| Formula | System | Theory | Remark | Result |
|---|---|---|---|---|
| clean RuAl(110) surface | surface Ru atom (bonded to 6 Al and 4 Ru, and to O and C of the adsorbate; 0.1 Å above the adsorbate-free surface's top heavy atom; one of 2 alike) beside reacted Cr(CO)6 (split into C5CrO5 (on Al and Ru) and CO (on Al and Ru)), coverage 1.00 per nm² | PBEsol ΔSCF on r2SCAN+rVV10 geometries | its lab check passed, but had no case like this; other products may be lower | Ru 3d5/2 CLS relative to the substrate component 0.23 eV |
| ZnF2 adsorbed on Ru(0001) | - | RPBE//rev-vdW-DF2 | the same calculation in rev-vdW-DF2 missed its lab check on binding energies | adsorption free energy in the harmonic approximation at 200 °C and 10 Pa 0.20 eV; adsorption free energy in the harmonic approximation at 300 °C and 10 Pa 0.44 eV; adsorption free energy in the harmonic approximation at 400 °C and 10 Pa 0.66 eV |
| a-Ta2O5 (4.7 OH/nm²) | HfI4 adsorbed, 1.27 nm² cell, gas at 10 Pa | transition-state theory on ωB97M-V//r2SCAN+rVV10 | not checked against measurements; includes a surface proton's move; one patch of a glass that a learned potential made; the slab has a lower form | base-10 logarithm of the equilibrium fractional coverage of the intact adsorbate at 250 °C, without reactions 0.0 |
| amorphous In-Ga-O with In:Ga = 1:1 | O atom (bonded to 3 In; 3.05 Å from the defect) at an O vacancy holding two H (charge +2; as one H on metal and a hydroxyl; the missing O was bonded to 1 In and 2 Ga; nearest metals Ga at 1.8 Å, Ga at 1.9 Å, In at 2.4 Å, Ga at 3.4 Å and In at 3.8 Å) | r2SCAN | not checked against measurements; a learned potential made the glass; without the cell's charged background, about 0.2 eV higher per unit of positive charge; with the core hole its sign may differ | initial-state contribution to the O 1s binding energy shift from the average over O atoms in the defect-free film -0.43 eV; defect-induced initial-state shift in the O 1s binding energy of the same atom -0.06 eV |
| CH2* + O* -> CH* + OH* on Mo (110) | - | harmonic transition-state theory on r2SCAN+rVV10//rev-vdW-DF2 | the same calculation in rev-vdW-DF2 missed its lab check on barriers | log10 of the forward rate constant in s⁻¹ at 200 °C, per site at unit coverages 0.6; log10 of the forward rate constant in s⁻¹ at 300 °C, per site at unit coverages 2.7; log10 of the forward rate constant in s⁻¹ at 400 °C, per site at unit coverages 4.1; log10 of the site-normalized backward rate constant in s⁻¹ at unit coverages, 300 °C 6.4 |
| a 7-layer stack of MoS2 in AbA BcB CaC AbA BcB CaC AbA stacking | sites lettered from the bottom, anions in capitals | LDA | not checked against measurements | vertical distance between the adjacent surface atomic planes of layers 1 and 2, counted from the bottom 2.891 Å; vertical distance between the adjacent surface atomic planes of layers 2 and 3, counted from the bottom 2.895 Å; vertical distance between the adjacent surface atomic planes of layers 3 and 4, counted from the bottom 2.895 Å; vertical distance between the adjacent surface atomic planes of layers 4 and 5, counted from the bottom 2.895 Å; vertical distance between the adjacent surface atomic planes of layers 5 and 6, counted from the bottom 2.894 Å; vertical distance between the adjacent surface atomic planes of layers 6 and 7, counted from the bottom 2.892 Å |
| gaseous RuCp(dmpd)⁻ | doublet, rearranged, anion of: (cyclopentadienyl)(2,4-dimethylpentadienyl)ruthenium | ωB97X-D3(BJ) | the ion is at best metastable | ZPVE 6.585 eV |
| an isolated pair of neutral Ni and Kr atoms | lowest electronic state found, relative to the separate atoms | scalar-relativistic ωB97M-V | not checked against measurements | V(r = 1.2 Å) 41.36 eV; V(r = 1.3 Å) 26.27 eV; V(r = 1.4 Å) 16.63 eV; V(r = 1.5 Å) 10.46 eV; V(r = 1.6 Å) 6.558 eV; V(r = 1.8 Å) 2.659 eV |
| EtNH2 adsorbed on bare NiSi(010), in the setting Pnma, whose b is the shortest axis | coverage 0.89 per nm², intact | r2SCAN+rVV10 | not checked against measurements; the thin slab distorts; the surface is metastable, as it has a lower form | adsorption energy E_ads (negative = exothermic) -1.74 eV |
| Si2N2O | recoiling O atom, sinoite structure, axes c < b < a, bonded to 2 Si, 200-atom cell at 0 K, kicked along [0.31 -1 -0.4], 80° from pointing at a bonded neighbour, on a line that passes 0.8 Å from the N atom 4.1 Å ahead, one trajectory after a recoil of 13.1 eV | r2SCAN molecular dynamics | - | PE at 27.98 fs, referenced to the perfect lattice 10.41 eV; PE at 42.63 fs, referenced to the perfect lattice 11.20 eV; PE at 63.68 fs, referenced to the perfect lattice 10.62 eV; PE at 95.26 fs, referenced to the perfect lattice 9.64 eV; PE at 140.87 fs, referenced to the perfect lattice 10.19 eV; PE at 211.05 fs, referenced to the perfect lattice 9.49 eV |
| the gas-phase abstraction Al(C2H5)3 + CH3 → Al(CH3CH)(C2H5)2 + CH4 | - | PBE0-D3(BJ)//ωB97X-D3(BJ) | the same calculation in ωB97M-V missed its lab check on activation energies | activation enthalpy at 298 K relative to the separated reactants on the doublet surface 19.9 kJ mol⁻¹ |
| amorphous InGaZnO4 of low density (5.24 g/cm³) | In atom (bonded to 4 O and 1 H; to 5 O without the defect; 1.97 Å from the defect) at an O vacancy holding one H (charge +1; as H on metal; the missing O was bonded to 1 In, 1 Ga and 1 Zn; nearest metals Zn at 1.9 Å, In at 2.2 Å, Zn at 2.7 Å, Ga at 2.9 Å and In at 3.2 Å) | HSE06 on r2SCAN geometries | such values missed their lab check, which had only other elements; a learned potential made the glass | ¹¹⁵In NQCC (C_Q) 227 MHz |